First-principles data

We ran HSE on trigonal Sn₆Zn₆ZrLa₅ [P-31m] (middle dopant pair) and found that its N(E) within ~0.4 eV of EF is 0.314 states/eV per atom.
When a neutral Ga interstitial in La2Cu4Zn3Ga [P-4m2] (30-atom cell) is calculated with GGA-PBEsol, the N(E) within ~0.4 eV of EF is 0.565 states/eV per atom.
We ran r²SCAN on the Hf_{Ti} defect (15-fold site) in hexagonal Sn₃Ti₅ [P6₃/mcm] (1 of 20 replaced) and found that its N(E) within ~0.4 eV of EF is 0.820 states/eV per atom.
When rhombohedral NiBa₂Ge [R3m] is calculated with optPBE-vdW, the N(E) within ~0.4 eV of EF is 0.871 states/eV per atom.
We ran HSE on the v_{Mo}⁰ defect (site 1 of 2) in hexagonal ordered Ta₀.₅Nb₀.₅Mo₂P₃ [P-6m2] (48 atoms per supercell) and found that its N(E) within ~0.4 eV of EF is 0.321 states/eV per atom.
When the Ba_{Rb} defect in cubic NiKRb₂F₆ [Fm-3m] (1 of 8 replaced) is calculated with r²SCAN (remark: doubtful: the cells may be in different spin or electronic states, so their differences needn't come from the stated change), the N(E) within ~0.4 eV of EF is 0.458 states/eV per atom, the spin polarization near the Fermi level is -48.61 %, the total magnetic moment per cell is 11 Bohr magnetons and the maximum spin magnetic moment on a single atom is 2.118 Bohr magnetons.
We ran HSE on the v_{S}⁰ defect (site 6 of 8) in a sheet of Nb₂TiSnS₈ (36 atoms per supercell) and found that its N(E) within ~0.4 eV of EF is 0.166 states/eV per atom.
When the Te_{P} defect in orthorhombic AuSrP [Pmmm] (25% Te doping) is calculated with GGA-PBEsol, the N(E) within ~0.4 eV of EF is 0.308 states/eV per atom.
We ran r²SCAN on tetragonal NiPdFe₂ [I4/mmm] and found that its N(E) within ~0.4 eV of EF is 0.572 states/eV per atom, its spin polarization near the Fermi level is -55.94 % and its maximum spin magnetic moment on a single atom is 3.024 Bohr magnetons.
We ran r²SCAN on the v_{La}⁰ defect in hexagonal Ag₃Pt₂La [P6/mmm] (36 atoms per supercell) and found that its N(E) within ~0.4 eV of EF is 0.323 states/eV per atom.
When the Hf_{W}⁰ defect (site 1 of 2) in orthorhombic ordered Hf₀.₅Ti₀.₅WO₄ [Imm2] (36 atoms per supercell) is calculated with r²SCAN, the N(E) within ~0.4 eV of EF is 0.285 states/eV per atom.
We ran HSE on orthorhombic NiCuRuW [Pmmm] and found that its N(E) within ~0.4 eV of EF is 0.505 states/eV per atom, its arithmetic mean of the Voigt and Reuss shear moduli is 89.64 GPa, its polycrystalline Young's modulus (Hill) is 241.4 GPa, its WRuNi₂–WRuCu₂ mixing energy (P4/mmm endmembers as reference) is 2.864 meV atom⁻¹, its Poisson's ratio νH in the Hill approximation is 0.347 and its aggregate compressional wave velocity VP is 5.369 km s⁻¹.
When trigonal GaRu₃Ti₂ [P-3m1] is calculated with rev-vdW-DF2, the N(E) within ~0.4 eV of EF is 0.563 states/eV per atom.
When the S_{As} defect in rhombohedral Cu₄BaAs₂ [R-3m] (1 of 8 replaced) is calculated with rev-vdW-DF2, the N(E) within ~0.4 eV of EF is 0.278 states/eV per atom.
We ran r2SCAN+D3(BJ)+SOC on ZrAuAl2 [P4/mmm] and found that its N(E) within ~0.4 eV of EF is 0.369 states/eV per atom.
We ran r2SCAN+D3(BJ) on the Va_{V}⁰ defect in rhombohedral Mo₆V [R-3m] (28 atoms per supercell) and found that its N(E) within ~0.4 eV of EF is 0.614 states/eV per atom.
We ran GGA-PBEsol on Se substituting for Ir in IrO2 [P42/mnm] (6.25% Se) and found that its N(E) within ~0.4 eV of EF is 0.463 states/eV per atom.
When Fe5Ni4 [I4/mmm] is calculated with GGA-PBEsol, the N(E) within ~0.4 eV of EF is 1.007 states/eV per atom, the spin polarization near the Fermi level is -41.45 % and the maximum spin magnetic moment on a single atom is 2.631 Bohr magnetons.
When the Va_{S}⁰ defect (site 6 of 7) in trigonal ordered MoVS₃.₅Te₀.₅ [P3m1] (36 atoms per supercell) is calculated with r2SCAN+D3(BJ), the N(E) within ~0.4 eV of EF is 0.274 states/eV per atom, the spin polarization near the Fermi level is -11.30 %, the total magnetic moment per cell is 4.362 Bohr magnetons and the maximum spin magnetic moment on a single atom is 0.902 Bohr magnetons.
We ran DFT-LDA on the v_{Sc}⁰ defect (next to 3 Ga and 4 Si) in orthorhombic Ga₃Sc₄Si [Pmm2] (32 atoms per supercell) and found that its N(E) within ~0.4 eV of EF is 0.755 states/eV per atom.
When the Bᵢ⁰ defect in rhombohedral Ag₃Ca₄Ge [R-3m] (32 atoms per supercell) is calculated with DFT-LDA, the N(E) within ~0.4 eV of EF is 0.471 states/eV per atom.
When Mn substituting for Si in NiSi2 [Fm-3m] (1 in 16) is calculated with PBEsol+SOC, the N(E) within ~0.4 eV of EF is 0.295 states/eV per atom, the total magnetic moment per cell is 3.991 Bohr magnetons, the maximum spin magnetic moment on a single atom is 3.297 Bohr magnetons and the maximum magnitude of the site-projected orbital moment is 0.016 Bohr magnetons.
We ran BEEF-vdW on Hf3Zr3RuS [P1] and found that its N(E) within ~0.4 eV of EF is 0.711 states/eV per atom.
We ran SG4 on the v_{Ti}⁰ defect (4-fold site) in orthorhombic ZnTi₄N₂ [Cmcm] (42 atoms per supercell) and found that its N(E) within ~0.4 eV of EF is 0.539 states/eV per atom.